First-principles data

Mg2Hf5O12 in P1
functional: r²SCAN
formation energy per atom: -3.59 eV per atom

Co2SiN3 in Cmc21, #36
functional: r²SCAN
highest magnetic moment on any atom: 2.11 Bohr magnetons
saturation magnetic polarisation Js: 0.00 T
modulus of the electron spin polarization P(EF): 0.00 %
E(lowest non-FM order) − E(FM): -243 meV per magnetic atom

TiNaKGeO5 in P1, #1
functional: r²SCAN
modulus of elasticity in shear: 11 GPa
Young's modulus E: 28 GPa

Bi2Zr6O15 in P-1
functional: GGA-PBEsol
V/N: 12.8 A^3/atom

Ni2LaGe2 in I4/mmm, #139
functional: r²SCAN
V/N: 17.3 A^3/atom

Al13Ti5Sc2 in P4/mmm, #123, (001) facet
functional: r²SCAN
surface formation energy: 1.38 J/m²

In2GeI8 in C2/m, #12
functional: r2SCAN+rVV10
formation energy per atom: -0.50 eV per atom

UBC (uranium borocarbide) in I41/amd, #141
functional: r²SCAN
net magnetization: 0.03 μB/atom